{"formula": "InGaZnO4 (amorphous)", "case": "In atom (neighbours O at 2.06, 2.14, 2.16, 2.20 and 2.20 Å; H at 2.17 Å; nearest metal Ga at 2.97 Å; 2.17 Å from the defect) at an O vacancy holding one H (charge 0; as H on metal; the missing O was bonded to 3 In and 1 Zn; nearest metals Zn at 1.8 Å, In at 1.9 Å, In at 2.3 Å, In at 2.3 Å and Ga at 3.5 Å)", "xc": "LAK on r2SCAN geometries", "remark": "not checked against measurements; a learned potential made the glass; it may ionize in a larger cell; the isotropic part lacks core polarization; this form is never the stable one in HSE06", "isotropic hyperfine constant A_iso of ¹¹⁵In [MHz]": 209, "principal value of A(¹¹⁵In) with the smallest magnitude [MHz]": 201, "¹¹⁵In A-tensor principal value (middle by absolute value) [MHz]": 202, "¹¹⁵In HFCC (largest-magnitude principal component) [MHz]": 225}